S2Sb2Se in No. 166, under 4.5 GPa pressure by rVV10 (remark: without LO-TO splitting) => maximum zone-center phonon frequency (no LO-TO splitting) 280 cm⁻¹
Al3In3P2Sb4 in No. 156 by DFT (PBEsol) (remark: without LO-TO splitting) => maximum zone-center phonon frequency (no LO-TO splitting) 409 cm⁻¹
Ca2MgN2 in No. 12, +1% biaxial (001) strain at constant perpendicular cell length by HSE06 hybrid DFT (remark: without LO-TO splitting) => maximum zone-center phonon frequency (no LO-TO splitting) 570 cm⁻¹
AlCsS2 in No. 15 by r2SCAN meta-GGA (remark: without LO-TO splitting) => maximum zone-center phonon frequency (no LO-TO splitting) 526 cm⁻¹
W7Cu in C2/m by EAM (force field) (remark: without LO-TO splitting) => maximum zone-center phonon frequency (no LO-TO splitting) 242 cm⁻¹
BrCoO6Sr in No. 149, [0001] axis strained uniaxially by +1% by r2SCAN meta-GGA (remark: without LO-TO splitting) => maximum zone-center phonon frequency (no LO-TO splitting) 707 cm⁻¹
Ba2O6SmZr in No. 12 by DFT (PBEsol) (remark: without LO-TO splitting) => maximum zone-center phonon frequency (no LO-TO splitting) 703 cm⁻¹
SbSc4Te4 in No. 12, [001] axis strained uniaxially by -2% by PET-MAD-S 1.6 (machine-learned potential) (remark: without LO-TO splitting) => maximum zone-center phonon frequency (no LO-TO splitting) 224 cm⁻¹
Ba2FLaO3 in No. 129 by r2SCAN meta-GGA (remark: without LO-TO splitting) => maximum zone-center phonon frequency (no LO-TO splitting) 555 cm⁻¹
MgNbZn2 in No. 225 by DFT (PBEsol) (remark: without LO-TO splitting) => maximum zone-center phonon frequency (no LO-TO splitting) 268 cm⁻¹
HIOSr in No. 186 by r2SCAN meta-GGA (remark: without LO-TO splitting) => maximum zone-center phonon frequency (no LO-TO splitting) 3718 cm⁻¹
MoN4Ti2V in No. 156, using the Cr2MoVN4 cell parameters by MACE-MPA-0 (machine-learned potential) (remark: without LO-TO splitting) => maximum zone-center phonon frequency (no LO-TO splitting) 645 cm⁻¹
Zr2WC2 in R3m by HSE06 hybrid DFT (remark: without LO-TO splitting) => maximum zone-center phonon frequency (no LO-TO splitting) 633 cm⁻¹
A15 AuTi3 by DFT-LDA (remark: without LO-TO splitting) => maximum zone-center phonon frequency (no LO-TO splitting) 312 cm⁻¹
Fe4GeSi3Y2 in No. 38, -1.2% (001) biaxial strain by PET-OMat-S (machine-learned potential) (remark: without LO-TO splitting) => maximum zone-center phonon frequency (no LO-TO splitting) 418 cm⁻¹
Pb4ZnSe2Te3 in R3m, on the lattice of Pb4CdSe2Te3 by r2SCAN meta-GGA (remark: without LO-TO splitting) => maximum zone-center phonon frequency (no LO-TO splitting) 142 cm⁻¹
Al6O12Te in No. 148 by r2SCAN meta-GGA (remark: without LO-TO splitting) => maximum zone-center phonon frequency (no LO-TO splitting) 812 cm⁻¹
211 MAX phase AlCV2, [1-100] axis strained uniaxially by +1.5% by DFT (PBEsol) (remark: without LO-TO splitting) => maximum zone-center phonon frequency (no LO-TO splitting) 724 cm⁻¹
Ti6Mn3Al2Tl in Cmmm, on the lattice of Ti6Mn3TlIn2 by r2SCAN meta-GGA (remark: without LO-TO splitting) => maximum zone-center phonon frequency (no LO-TO splitting) 306 cm⁻¹
Ag2C4KN4Na in No. 10 by DFT (PBEsol) (remark: without LO-TO splitting) => maximum zone-center phonon frequency (no LO-TO splitting) 2176 cm⁻¹
HfO4Zn2 in No. 227 by r2SCAN meta-GGA (remark: without LO-TO splitting) => maximum zone-center phonon frequency (no LO-TO splitting) 769 cm⁻¹
InRhSc4 in No. 123 by r2SCAN meta-GGA (remark: without LO-TO splitting) => maximum zone-center phonon frequency (no LO-TO splitting) 270 cm⁻¹
Li3PSe3Te in No. 8, +1.5% biaxial (100) strain at constant perpendicular cell length by DFT (PBEsol) (remark: without LO-TO splitting) => maximum zone-center phonon frequency (no LO-TO splitting) 414 cm⁻¹
Ag2CdS3SiTe in No. 8 by PET-MAD-S 1.6 (machine-learned potential) (remark: without LO-TO splitting) => maximum zone-center phonon frequency (no LO-TO splitting) 487 cm⁻¹
CdH5Rb3 in No. 140 by MACE-MPA-0 (machine-learned potential) (remark: without LO-TO splitting) => maximum zone-center phonon frequency (no LO-TO splitting) 1424 cm⁻¹
F3FrK2 in No. 164, [0001] axis strained by +2.4%, remaining dimensions unchanged by DFT (PBEsol) (remark: without LO-TO splitting) => maximum zone-center phonon frequency (no LO-TO splitting) 262 cm⁻¹
Cu2RhTi in No. 139 by DFT (PBEsol) (remark: doubtful: differences from other cells or methods may come from unequal k-meshes, smearings or other settings; without LO-TO splitting) => maximum zone-center phonon frequency (no LO-TO splitting) 263 cm⁻¹
AlF6Y in No. 225, +3% biaxial (001) strain at constant perpendicular cell length by DFT (PBEsol) (remark: without LO-TO splitting) => maximum zone-center phonon frequency (no LO-TO splitting) 599 cm⁻¹
BaPt3 in No. 166, [11-20] axis strained uniaxially by -1.5% by r2SCAN meta-GGA (remark: without LO-TO splitting) => maximum zone-center phonon frequency (no LO-TO splitting) 176 cm⁻¹
chalcopyrite CdP2Sn in No. 122, [110], [001] shear strain component = +4.5% by MACE-MPA-0 (machine-learned potential) (remark: without LO-TO splitting) => maximum zone-center phonon frequency (no LO-TO splitting) 315 cm⁻¹
ZnCdCl4 in P2221 by DFT (PBEsol) (remark: without LO-TO splitting) => maximum zone-center phonon frequency (no LO-TO splitting) 298 cm⁻¹
BaAsSi in P-6m2 by PET-OMat-S (machine-learned potential) (remark: without LO-TO splitting) => maximum zone-center phonon frequency (no LO-TO splitting) 199 cm⁻¹